Computed values

According to DFT-LDA, tellurium-I (0001) (11.9 Å film) has an electron affinity χ of 5.17 eV. In the lab, Te (P3121) shows an electron affinity of 4.6 eV.
According to DFT (PBE), a (101) film of NiFe (about 8 Å thick) has a magnetization M of 1.70 μ_B/atom.
According to SCAN, a (110) film of indium(III) arsenide (about 13 Å thick, with Sb for the outermost As) has a calculated min. direct gap of 0.369 eV.
According to HSE06 hybrid DFT, CsMo3Se3 (space group P6_3/m) has a calculated max. energy gap near EF of 0.478 eV and a calculated HOMO-LUMO gap of 0.478 eV.
According to PBE0@PBE, Ga2AlP2As (space group Cm) has a calculated min. direct gap of 3.002 eV.
According to optB88-vdW, a tantalum-on-niobium substitution (TaNb) in YNbB4 (space group Pmmm) (1 in 4) has a density of states within about 0.4 eV of the Fermi energy of 0.145 states/eV per atom.
According to SCAN, neutral magnesium on the copper site (MgCu) in MgCu2 (space group Fd-3m) (24-atom cell, Cu-rich) (remark: doubtful: it includes the strain energy of another functional's geometry) has an E_f of 0.85 eV.
According to DFT (PBEsol), wurtzite cadmium selenide (10-10) (space group P6_3mc) (7.4 Å film) has a surface energy γ of 0.29 J/m².
According to DFT (PBE), MgZn3O4 (010) (space group Amm2) (11.9 Å film) has an average nearest-neighbour interatomic distance of 1.928 Å, a film thickness t from the outermost nuclear positions of 10.90 Å and a minimum distance between any two atoms of 1.863 Å.
According to DFT-LDA, B20 NiSi (space group P213) has a density of states within about 0.2 eV of the Fermi energy of 0.326 states/eV per atom.
According to PBE0@PBE, a sheet of ZrSn2S3Se3 (space group Cm) (2 layers) (remark: doubtful) has an electron affinity χ of 4.88 eV.
According to PBE+D3(BJ), Mo2S3Se (space group Cm) has an average volume per atom of 17.9 Å^3/atom.
According to DFT (PBE), K2BiSbO6 (space group R3) has an average electron effective mass of 0.52 m_e.
According to r2SCAN meta-GGA, HfNbTiGeO8 (space group P222) has a magnetization M of 0.08 μ_B/atom.
At the DFT (PBEsol) level, Sb substituting for Cd in a sheet of CdCl2 (14.3% Sb) shows an ionization potential (IP) of 4.43 eV.
According to DFT (PBE), AlAg3 (space group Pm-3m) has an average volume per atom of 17.1 Å^3/atom.
According to DFT (PBEsol), GST124 (10-11) (space group R-3m) (11.0 Å film) has an average nearest-neighbour interatomic distance of 2.850 Å, a film thickness t from the outermost nuclear positions of 11.20 Å and a minimum distance between any two atoms of 2.690 Å.
According to PBE+D3(BJ), a neutral S interstitial in 1T-NbS2 (space group P-3m1) (under +1% of biaxial strain in the (0001) plane, 27-atom cell, Nb-rich) has an E_f of 3.82 eV.
According to DFT (PBE), an antimony-on-tungsten substitution (SbW) in WMoN2 (space group P6_3/mmc) (12.5% Sb) has a density of states within about 0.4 eV of the Fermi energy of 0.403 states/eV per atom.
At the DFT (PBE) level, a neutral N vacancy (next to 1 In, 4 Sc and 1 Y) in YSc6InN8 (space group Cmmm) (32-atom cell) shows a calculated HOMO-LUMO gap of 0.000 eV.
According to r2SCAN meta-GGA, the (100) surface of WHfO4 (space group Pmn21) (7.6 Å film) has a WF of 2.76 eV.
According to r2SCAN meta-GGA, HZO (010) (space group Pc) (5.2 Å film) has an electron affinity χ of 3.19 eV.
According to r2SCAN meta-GGA, a neutral manganese interstitial (Mn(i)) in MgMnO3 (space group R-3) (40-atom cell, from the pure elements) (remark: doubtful: it includes the strain energy of another functional's geometry) has an E_f of 0.94 eV.
According to r2SCAN meta-GGA, the (11-20) surface of Ta2AsP (space group P-6m2) (6.6 Å film) has an electron affinity χ of 4.44 eV.
At the PET-OMat-S (machine-learned potential) level, PdNi4 (space group C2/m) shows an E_f of 0.03 eV/atom.
At the DFT (PBEsol) level, ZrTi2C (11-20) (space group P6_3/mmc) (4.5 Å film) shows an average nearest-neighbour interatomic distance of 2.254 Å, a film thickness t from the outermost nuclear positions of 2.965 Å and a minimum distance between any two atoms of 2.003 Å.
At the PET-MAD-S 1.6+D3(BJ) (machine-learned potential) level, a sheet of BiSbSeTe2 (space group R3m) (1 layer) shows a cleaving energy of 0.35 J/m².
According to PBE+D3(BJ), a sheet of ε-gallium(II) selenide (1 layer) has an average electron effective mass of 0.16 m_e.
At the MACE-MPA-0 (machine-learned potential) level, a zinc-on-silver substitution (ZnAg) in AgCuGa2Se4 (space group I-4) (1 in 4) shows a substitutional energy of -0.56 eV.
According to SevenNet-l3i5 (machine-learned potential), a sheet of AlN has an average in-plane Young's modulus of the sheet of 113.7 N/m.
At the SevenNet-l3i5 (machine-learned potential) level, TiCrC2 (space group R-3m) shows an E_f of -0.41 eV/atom.
According to DFT-LDA, Sn3GeSi2N8 (space group Pm) (remark: doubtful: it includes the strain energy of another functional's geometry) has an E_f of -0.42 eV/atom.